Simulation summary

HSEsol gives a sheet of HfTiS4 (space group P2/m) (1 layer) an ionization energy of 6.54 eV.

PBE predicts that a neutral vacancy on the Ge sublattice (V_Ge) (site 5 of 5) in Ge5Si7 (space group Cm, no. 8) (36-atom host supercell, Si-rich regime) (remark: doubtful: it includes the strain energy of another functional's geometry) has a formation energy of 2.49 eV.